Compound, Space group, Method, Remark, ω_max(Γ) [1/cm]
CdCu2GeTe2S2, C2, r²SCAN, without LO-TO splitting, 333